DFT results

Crystal	Case	Functional	Remark	Molecular adsorption energy (negative if bound) [eV]
amorphous Si3N4 with 4.3 NH2 and 4.3 NH per nm²	tricarbonyl(trimethylenemethane)ruthenium adsorbed on a full inhibitor layer of hexafluoroacetylacetone (enol) (bound by Hhfac + NH2* → C5HO2F6* + NH3; 1.7 per nm²), 1.16 nm² cell	optB88-vdW//r2SCAN+rVV10	not checked against measurements; one patch of a glass that a learned potential made; the slab has a lower form	-0.69
clean Ru(0001)	RuO4 adsorbed on a full inhibitor layer of (dimethylamino)trimethylsilane (bound by SiMe3(NMe2) → SiC5H14N* + ½ H2; 1.9 per nm²), 1.57 nm² cell	optB88-vdW//r2SCAN+rVV10	not checked against measurements; the inhibitors move aside, over an unknown barrier	-2.37
amorphous Al$_{2}$O$_{3}$ film surface with an areal OH density of 7.2/nm²	tricarbonyl(trimethylenemethane)ruthenium adsorbed on a full inhibitor layer of aniline (bound by aniline + OH* → C6H6N* + H2O; 4.5 per nm²), 1.11 nm² cell	ωB97M-V//r2SCAN+rVV10	not checked against measurements; one patch of a glass that a learned potential made; the slab has a lower form	-0.53
model SiOCH: methylated a-SiO$_{2}$, 2.8 Si-CH$_{3}$ nm⁻², 1.4 OH nm⁻²	phenol adsorbed, 1.45 nm² cell	r2SCAN+rVV10	not checked against measurements; one patch of a glass that a learned potential made; the slab may have a lower form	-0.84
clean Cu(111)	(ethylcyclopentadienyl)(pyrrolyl)ruthenium adsorbed, 0.88 nm² cell	r2SCAN+rVV10	a lower, reacted state exists; crowded by its periodic images	-1.60
clean W(110)	tetrakis(ethylmethylamido)hafnium adsorbed on a full inhibitor layer of bis(dimethylamino)dimethylsilane (bound by SiMe2(NMe2)2 → SiC4H12N* + C2H6N*; 1.3 per nm²), 1.48 nm² cell	rev-vdW-DF2//r2SCAN+rVV10	not checked against measurements	-0.73
hydroxylated (-111) surface of monoclinic ZrO$_{2}$, with 4.5 bridging OH groups per nm²	MoCl5 adsorbed on a full inhibitor layer of butanethiol (bound by BuSH + OH* → C4H9S* + H2O; 3.0 per nm²), less one molecule per cell,, 1.33 nm² cell	optB88-vdW//r2SCAN+rVV10	not checked against measurements	-2.31
clean Mo(110)	tetrakis(dimethylamido)hafnium adsorbed on a full inhibitor layer of (dimethylamino)trimethylsilane (bound by SiMe3(NMe2) → SiC5H14N* + ½ H2; 2.0 per nm²), less one molecule per cell,, 1.54 nm² cell	rev-vdW-DF2//r2SCAN+rVV10	not checked against measurements	-2.02